Computed values

Formula & Symmetry & System & Theory & Result \\
\hline
LiCaAlN$_2$ & P2$_1$/c & holes in the valence band & r2SCAN + spin-orbit coupling & S (600 K, doping 1e+18 cm⁻³) 777 uV/K; S (600 K, doping 1e+19 cm⁻³) 578 uV/K; S (600 K, doping 1e+20 cm⁻³) 382 uV/K; S (600 K, doping 1e+21 cm⁻³) 195 uV/K \\
WO3 & P63/mcm & holes & HSE06 + spin-orbit coupling & S (600 K, doping 1e+18 cm⁻³) 778 uV/K; S (600 K, doping 1e+19 cm⁻³) 580 uV/K; S (600 K, doping 1e+20 cm⁻³) 381 uV/K; S (600 K, doping 1e+21 cm⁻³) 183 uV/K \\
portlandite (slaked lime) & - & electron transport & HSE06 + spin-orbit coupling & S (600 K, doping 1e+18 cm⁻³) -492 uV/K; S (600 K, doping 1e+19 cm⁻³) -297 uV/K; S (600 K, doping 1e+20 cm⁻³) -123 uV/K \\
PdGeO$_4$ & C2/m & holes in the valence band & HSE06 + spin-orbit coupling & S (600 K, doping 1e+18 cm⁻³) 788 uV/K; S (600 K, doping 1e+19 cm⁻³) 590 uV/K; S (600 K, doping 1e+20 cm⁻³) 392 uV/K; S (600 K, doping 1e+21 cm⁻³) 204 uV/K \\